First-principles data

Q: What does HSE06-D3(BJ)//r2SCAN+rVV10 give for the reaction SiHCl3(g) → SiCl3* + H* (dissociative adsorption; SiCl3 goes to the Si rest atom and H to the Si adatom) at an adatom and the nearest rest atom (bare Si and bare Si) on clean Si(111)-2×2 with adatoms (A_cell = 1.54 nm²) (remark: not checked against measurements)?
A: The pre-reaction adsorption energy (negative = energetically favorable) is -0.60 eV and the energy change on forming the product from the separated reactants is -2.50 eV.

Q: What does RPBE//r2SCAN+rVV10 give for the reaction PH3(g) → PH2* + H* (dissociative adsorption) at the two atoms of one dimer (bare Ge and bare Ge) on otherwise H-covered Si(001)-2×1 (2.36 nm² cell) (remark: not checked against measurements)?
A: The ΔE_ads before reaction (negative if bound) is -0.43 eV and the E_rxn (product vs. separated reactants) is -1.15 eV.

Q: What does rev-vdW-DF2//r2SCAN+rVV10 give for the ligand transfer F* + AlCl(CH3)2 → Cl* + AlF(CH3)2, which hands Cl to a top Hf atom (originally bonded to 6 F) on a-HfF₄ (1.39 nm² slab cell) (remark: not checked against measurements; a ligand has nearly transferred in the adsorbed state; one site of one small amorphous model)?
A: The adsorption energy of the reactant in the initial state, negative when bound is -1.55 eV.

Task: estimate the r2SCAN+rVV10 result for the reaction InCH3(g) + H* → InH(CH3)* (insertion in a surface bond) at a surface P atom on H:In₀.₅Ga₀.₅P(001)-2×2 (one H adsorbed on each dimer, 1.28 nm² slab cell) (remark: not checked against measurements; one random arrangement of the alloy).
Answer: ΔE_ads before reaction (negative if bound) -0.89 eV and E_rxn (product vs. separated reactants) -1.31 eV

Task: estimate the HSE06-D3(BJ)//r2SCAN+rVV10 result for the etch step (*Ge)3GeBr + HBr(g) → (*Ge)2GeBr2 + *GeH (HBr breaking the Ge-Ge back bond) on Br-Ge(111) surface with each top Ge atom singly terminated (A_cell = 1.25 nm²) (remark: not checked against measurements).
Answer: energy of adsorption before reaction (negative = favourable) -0.22 eV and energy of reaction (infinitely separated reactants to product) 1.84 eV

Task: estimate the HSE06-D3(BJ)//r2SCAN+rVV10 result for the etch step (*O)SiF3 + FNO(g) → *ONO + SiF4(g) (FNO breaking the last Si-O back bond; once the site has reacted with 2 HF) on α-cristobalite SiO2(101) with 4.9 F per nm² (1.63 nm² cell) (remark: not checked against measurements).
Answer: energy of adsorption before reaction (negative = favourable) -0.40 eV, ΣE(isolated products) − ΣE(isolated reactants) 0.02 eV, rxn energy (sep. reactants → sep. products, best site found) -0.04 eV, reaction energy before product desorption (relative to isolated reactants) -0.20 eV and desorption energy of the gas-phase product 0.22 eV

Q: What does r2SCAN+rVV10 give for the reaction In(CH3)3(g) + NH2* → NH(In(CH3)2)* + CH4(g) (exchange with a surface group; the two bonds swap partners) at a surface Al atom on otherwise uncovered (101̄0) surface of AlN (neighbouring N capped by H, 1.23 nm² simulation cell) (remark: not checked against measurements; the reference surface relaxed to a lower form; the surface rearranged as it relaxed)?
A: The ΔE_ads before reaction (negative if bound) is -2.45 eV.

Task: estimate the r2SCAN+rVV10 result for the ligand transfer F* + AlH(CH3)2 → H* + AlF(CH3)2, which hands H to a top Ga atom (originally bonded to 3 F and 2 O) on β-Ga₂O₃(010) slab with a fluorinated surface holding 11.6 F per nm² (1.37 nm² slab cell) (remark: not checked against measurements; the surface is metastable, as it has a lower form).
Answer: adsorption energy of the reactant in the initial state, negative when bound -2.85 eV, energy change of reaction, separated reactants to products after desorption -1.05 eV, ΔE from separated reactants to adsorbed products, prior to desorption -2.51 eV and product desorption energy 1.46 eV

Q: What does rev-vdW-DF2//r2SCAN+rVV10 give for the ligand transfer F* + HCOOH → HCOO* + HF, which hands HCOO to a top Hf atom (originally bonded to 5 F and 1 O) on amorphous HfO₂ surface with an F coverage of 6.7 nm⁻² (1.19 nm² slab cell) (remark: not checked against measurements; one patch of a glass that a learned potential made; the surface is metastable, as it has a lower form)?
A: The adsorption energy of the reactant in the initial state, negative when bound is -1.29 eV, the energy change of reaction, separated reactants to products after desorption is -0.04 eV, the ΔE from separated reactants to adsorbed products, prior to desorption is -0.60 eV, the product desorption energy is 0.56 eV and the ΔEr between separated reactants and separated products, surface in its lowest-lying structure found is -0.11 eV.

Q: What does HSE06-D3(BJ)//r2SCAN+rVV10 give for the reaction N-H* + SiH3(NiPr2) → N-SiH2(NiPr2)* + H2 (first ligand exchange) on β-Si₃N₄(0001) terminated with 6.0 NH₂ and 6.0 NH groups per nm² (A_cell = 1.50 nm²) (remark: not checked against measurements)?
A: The pre-reaction adsorption energy (negative = energetically favorable) is -0.61 eV, the final-state energy with the by-product desorbed, referenced to the isolated reactants is -1.00 eV, the E_rxn at the preferred site among those considered (non-interacting reactants to non-interacting products) is -1.05 eV, the reaction energy ΔEr before product desorption, referenced to the separated reactants is -1.09 eV and the desorption energy of the gas-phase product is 0.09 eV.

Q: What does r2SCAN+rVV10 give for the reaction Ti(NMe2)4 → Ti(NMe2)3* + NMe2* (dissociative adsorption) on uncovered Mo(110) surface (in-plane supercell area 1.12 nm²) (remark: not checked against measurements)?
A: The ΔE_ads before reaction (negative if bound) is -3.53 eV, the E_rxn (product vs. separated reactants) is -3.14 eV and the reaction energy at the most stable site found, from separated reactants to product is -3.91 eV.

Task: estimate the RPBE//r2SCAN+rVV10 result for the reaction NH3(g) + CH3* → NH2* + CH4(g) (exchange with a surface group; the molecule's H atom bonds to the surface group's C atom, and the rest of the molecule stays on the surface) at a surface Ga atom on (0001) surface of GaN, hydrogen-terminated away from the reaction site (H coverage of 3/4 monolayer, adjacent Ga-H group, surface supercell of 1.05 nm²) (remark: not checked against measurements).
Answer: ΔE_ads before reaction (negative if bound) -1.13 eV, energy change on going from the separated reactants to the separated products -0.61 eV and energy of the adsorbed products relative to the separated reactants, before desorption -0.03 eV

Task: estimate the rev-vdW-DF2//r2SCAN+rVV10 result for the reaction Ga(CH3)3(g) → Ga(CH3)2* + CH3* (dissociative adsorption; Ga(CH3)2 goes to the N atom and CH3 to the Ga atom) at two bonded surface atoms (bare Ga and bare N) on clean GaN(10-10), with one In atom in the nearest like top site that isn't bonded to the site (1.32 nm² cell) (remark: not checked against measurements).
Answer: ΔE_ads before reaction (negative if bound) -1.37 eV and E_rxn (product vs. separated reactants) -2.23 eV

Q: What does r2SCAN+rVV10 give for the reaction H2O → OH* + H* (dissociative adsorption) on (2×2) oxygen-covered Ru(0001) surface at 1/4 monolayer coverage in hcp sites (in-plane supercell area 1.01 nm²) (remark: not checked against measurements)?
A: The ΔE_ads before reaction (negative if bound) is -1.01 eV, the E_rxn (product vs. separated reactants) is -0.24 eV and the reaction energy at the most stable site found, from separated reactants to product is -0.74 eV.

Q: What does RPBE//r2SCAN+rVV10 give for the reaction O-H* + AlMe2Cl → O-AlMeCl* + CH4 (first ligand exchange) on hydroxylated α-Al2O3(0001), with 15.3 bridging OH per nm² (1.37 nm² cell) (remark: not checked against measurements)?
A: The ΔE_ads before reaction (negative if bound) is -0.66 eV, the energy change on going from the separated reactants to the separated products is -1.70 eV, the energy change from the separated reactants to the separated products, at the energetically preferred site found is -2.02 eV, the energy of the adsorbed products relative to the separated reactants, before desorption is -1.61 eV and the desorption energy of the gaseous product is -0.09 eV.

Q: What does r2SCAN+rVV10 give for the reaction SiCl2(g) + CH3* → CH2(SiHCl2)* (insertion in a surface bond) at a surface Si atom on 4H-SiC (0001) surface with the remaining sites H-covered (neighbouring Si capped by H, 0.98 nm² simulation cell) (remark: not checked against measurements)?
A: The ΔE_ads before reaction (negative if bound) is -0.37 eV and the E_rxn (product vs. separated reactants) is -1.64 eV.

Task: estimate the HSE06-D3(BJ)//r2SCAN+rVV10 result for the ligand transfer F* + AlH(CH3)2 → H* + AlF(CH3)2, which hands H to a top Zr atom (originally bonded to 6 F) on ZrF₄ (β polymorph), (100) surface (1.54 nm² slab cell) (remark: not checked against measurements).
Answer: adsorption energy of the reactant in the initial state, negative when bound -1.79 eV, energy change of reaction, separated reactants to products after desorption 0.47 eV, ΔE from separated reactants to adsorbed products, prior to desorption -1.49 eV and product desorption energy 1.96 eV

Q: What does rev-vdW-DF2//r2SCAN+rVV10 give for the etch step SF6(g) → 3 F (each on 2 Ag) + SF3 (near the surface, with no covalent bond to it), where the SF3 is held as a cation (SF6 breaking its S-F bond) on Ag (111) surface, no adsorbates (1.15 nm² slab cell) (remark: not checked against measurements)?
A: The adsorption energy of the reactant in the initial state, negative when bound is -0.17 eV and the product energy with respect to the separated reactants is -1.59 eV.